SnGe4Si7 (Cm), biaxial ε∥ = -1%, (010) plane; HSE06@PBE; theoretical band gap 0.6 eV
Ca3GeO5 (P-43m), on the lattice of Sr3GeO5; r2SCAN; theoretical band gap 2.7 eV
TaMn4Mo5 (P4/mmm); WC; theoretical band gap 0.0 eV
Ag2ZnF4 (I4/mmm); evGW0@r2SCAN; theoretical band gap 4.2 eV